Simulation summary

DFT-r2SCAN gives tetragonal Ca2MgAuN in P4/mmm (on the lattice of Ca2MgZnN) a computed energy gap of 0.00 eV. DFT-r2SCAN predicts that monoclinic Y4SnBiS2 in P2/m has a K0 of 69 GPa.